| Crystal | Space group | Functional | Hole-band spin splitting [meV] | α (VB spin splitting) [eV Å] | Spin-orbit-induced spin splitting in the conduction band [meV] | Conduction band spin splitting parameter αc [eV Å] |
|---|---|---|---|---|---|---|
| Tl(NO3)3·3H2O | R-3 | r²SCAN+SOC | 0.00 | 0.00 | 0.00 | 0.00 |
| Cu2HfS3 | C2/m | r²SCAN+SOC | 0.00 | 0.00 | 0.00 | 0.00 |